Simulation summary

| compound | symmetry | case | method | remark | result |
|---|---|---|---|---|---|
| ordered Ba$_{0.5}$Sr$_{0.5}$Te | P4/mmm | neutral vacancy on the Te sublattice (next to 2 Ba and 4 Sr), 32 atoms per supercell | PBEsol | doubtful | cell spin magnetic moment 0.221 μ_B; largest local magnetic moment (spin contribution) 0.004 μ_B |
| MoCuAl$_2$ | P4/mmm | In on the Al site, In doping level: 6.25% | r²SCAN | doubtful | cell spin magnetic moment 5.419 μ_B |
| K$_2$Li$_2$ZrTe$_4$ | C222 | Sc on the Zr site, substituted fraction x = 1/4 | HSE06 | doubtful | cell spin magnetic moment 1 μ_B |
| SeS | P212121 | Cl substituting for Se (site 2 of 2), 1 in 16 | r²SCAN+D4 | - | cell spin magnetic moment 1 μ_B; largest local magnetic moment (spin contribution) 0.321 μ_B |
| Mg$_2$GaSbN$_4$ | Pmn2$_1$ | Au on the Mg site, substituted fraction x = 1/8 | r²SCAN | - | cell spin magnetic moment 1 μ_B; largest local magnetic moment (spin contribution) 0.282 μ_B |
| Ga$_4$Al$_2$P$_3$Sb$_3$ | Pm | neutral vacancy on the Sb sublattice (next to 1 Al and 3 Ga), 24 atoms per supercell | r²SCAN+D3(BJ)-ATM | doubtful | cell spin magnetic moment 0.481 μ_B; largest local magnetic moment (spin contribution) 0.062 μ_B |
| RhTeBr | - | O on the Br site in a sheet, substituted fraction x = 1/12 | PBEsol | - | cell spin magnetic moment 1 μ_B; largest local magnetic moment (spin contribution) 0.375 μ_B |
| Mn$_3$Pt | Pm$\bar{3}$m | As on the Mn site, substituted fraction x = 1/24 | PBEsol | doubtful: the cells may be in different spin or electronic states, so their differences needn't come from the stated change | cell spin magnetic moment 12.74 μ_B |
| HfGeO$_4$ | P4/nbm | Sc on the Hf site, substituted fraction x = 1/8 | r²SCAN+D3(BJ)-ATM | - | cell spin magnetic moment 1 μ_B; largest local magnetic moment (spin contribution) 0.040 μ_B |
| ordered CaSe$_{0.5}$Te$_{0.5}$ | P4/mmm | neutral vacancy on the Ca sublattice (next to 2 Se and 4 Te), 32 atoms per supercell | HSE06 | doubtful | cell spin magnetic moment 2 μ_B |
| VNbO$_4$ | C2/c | Pb on the vanadium site, substituted fraction x = 1/4 | AM05 | - | cell spin magnetic moment 5 μ_B; largest local magnetic moment (spin contribution) 1.722 μ_B |
| MgCrF$_6$ | P312 | neutral F self-interstitial, 24 atoms per supercell | r²SCAN | - | cell spin magnetic moment 5 μ_B; largest local magnetic moment (spin contribution) 1.712 μ_B |
| ordered Ga$_{0.25}$Al$_{0.75}$As | Cm | neutral Al on the As site (site 1 of 8), 32 atoms per supercell | LDA | doubtful | cell spin magnetic moment 0.000 μ_B |
| manganese tungsten oxide | Cmcm | neutral V_Mn center, 36 atoms/cell | r²SCAN+rVV10 | not the ground state | cell spin magnetic moment 23 μ_B; largest local magnetic moment (spin contribution) 4.147 μ_B |
| ilmenite-type ZnSnO3 | R-3 | Mn substituting for Sn, 1 in 8 | BEEF-vdW | - | cell spin magnetic moment 3 μ_B; largest local magnetic moment (spin contribution) 2.738 μ_B |
| Ga$_4$Al$_4$NP$_7$ | Cm | neutral vacancy on the P sublattice (site 3 of 7), 32 atoms per supercell | AK13 | doubtful: the moment doesn't fit the electron count, so bands are partly filled on this k-mesh | cell spin magnetic moment 0.555 μ_B; largest local magnetic moment (spin contribution) 0.114 μ_B |
| CaCrF$_6$ | R$\bar{3}$ | neutral vacancy on the Ca sublattice, 32 atoms per supercell | N12 | - | cell spin magnetic moment 6 μ_B; largest local magnetic moment (spin contribution) 1.841 μ_B |
| Mg$_3$Zn$_3$S$_4$Se$_2$ | Cm | As on the Se site (next to 2 Mg and 2 Zn), substituted fraction x = 1/6 | r²SCAN | - | cell spin magnetic moment 1 μ_B; largest local magnetic moment (spin contribution) 0.381 μ_B |
| RaSb2O6 | P-31m | Sn substituting for Sb, 1 in 12 | PBEsol | doubtful: the cell isn't fully relaxed | cell spin magnetic moment 1 μ_B; largest local magnetic moment (spin contribution) 0.092 μ_B |
| Li8N2Te | I41md | Cl substituting for Te, 1 in 4 | PBEsol | doubtful: the moment doesn't fit the electron count, so bands are partly filled on this k-mesh | cell spin magnetic moment 0.889 μ_B; largest local magnetic moment (spin contribution) 0.037 μ_B |
| β-FeSi$_2$ | - | Ni on the Si site (site 2 of 2), substituted fraction x = 1/16 | PBEsol+SOC | doubtful: the moment doesn't fit the electron count, so bands are partly filled on this k-mesh | cell spin magnetic moment 1.568 μ_B; largest local magnetic moment (spin contribution) 0.535 μ_B; max. abs. orbital moment on a single atom 0.038 μ_B |
| La3AgSnS7 | P63 | Cl substituting for S (site 2 of 3), 1 in 14 | r²SCAN+D3(BJ) | - | cell spin magnetic moment 1 μ_B; largest local magnetic moment (spin contribution) 0.199 μ_B |
| ordered In$_{0.25}$Ga$_{0.25}$Al$_{0.5}$N | I$\bar{4}$2m | Mg on the Al site, substituted fraction x = 1/8 | r²SCAN | - | cell spin magnetic moment 0.940 μ_B; largest local magnetic moment (spin contribution) 0.133 μ_B |
| orthorhombic perovskite ScAlO$_3$ | - | Li on the Al site, substituted fraction x = 1/8 | AK13 | - | cell spin magnetic moment 1.975 μ_B; largest local magnetic moment (spin contribution) 0.246 μ_B |